Formula  Space group  Case  Theory  Result
ZrCo₆Ge₆  P6/mmm, no. 191  -  LDA  near-Fermi-level density of states (DOS, window half-width ≈ 0.4 eV) 0.754 states/eV per atom
Ge₇C  C2/m, no. 12  +2.25% biaxial strain in the (001) plane  GFN1-xTB (tight binding)  near-Fermi-level density of states (DOS, window half-width ≈ 0.4 eV) 0.119 states/eV per atom; E_strained − E_unstrained 9.429 meV per atom; mean in-plane stress σ∥ (positive = tensile) 3.006 GPa